Simulation summary

crystal, system, functional, remark, result
C at the Ga site near the GaN(0001) interface with Al2O3 on top, "interface 1 (Al2O3 on Ga-polar GaN(0001)), 3.3 Å into the GaN", TASK, one site in one model; one charge is only metastable; the same calculation in HSE06 missed its lab check, +2/+1 CTL relative to the GaN VBM -0.19 eV
nitrogen vacancy near the interface of (1-100)-oriented GaN with Si3N4, "1.6 Å inside the GaN layer from interface no. 2, 4-fold Ga coordination", DFT-HSE06, one site in one model; one charge is only metastable; a charge may be bound only by the small cell; this method missed its lab check, "-2/-3 CTL relative to the GaN VBM 4.14 eV; E_C − E_t (-2/-3, GaN) -0.93 eV; -2/-3 trap level above the valence band edge of amorphous Si3N4 3.14 eV; trap level (-2/-3) below E_C of a-Si3N4 1.31 eV"
interstitial H near the interface of SiO2 on GaN(1-100), "0.1 Å into the amorphous SiO2 from interface 1, bonded to 1 O at charge +1, bonded to 1 Si at charge -1", TASK, "one site in one model; a metastable level in HSE06; the H stays a proton, with its electrons on the stack's own atoms; its depth differs with its charge; the same calculation in HSE06 missed its lab check", +1/0 CTL relative to the GaN VBM 2.98 eV
H interstitial near the HfO2/GaN(0001) interface, "N-face (000-1) GaN/amorphous HfO2 interface 2, 4.6 Å on the a-HfO2 side, bonded to 1 O in charge state +1, to 3 Hf in charge state -1", HISS, "one site in one model; one charge is only metastable; the H stays a proton, with its electrons on the stack's own atoms; not converged with the cell's size; the same calculation in HSE06 missed its lab check", +1/0 CTL relative to the GaN VBM 4.17 eV